Calculated properties

crystal	space group	case	theory	enthalpy of formation [eV per atom]	measured
hexagonal Al3Ga4Zn3Ge3N13	P63, No. 173	-	DFT-r2SCAN	-0.70	-
hexagonal ZrSi2N4	P63/mmc, No. 194	no spin	DFT-r2SCAN	-1.16	-
trigonal GeS2 (germanium disulfide)	P-3c1, No. 165	-	vdW-DF-cx	-0.27	GeS2 (phase not stated): formation enthalpy -125.4 kJ/mol (298 K)
Pa2ZrN3	P63/mmc	-	DFT-r2SCAN	-1.78	-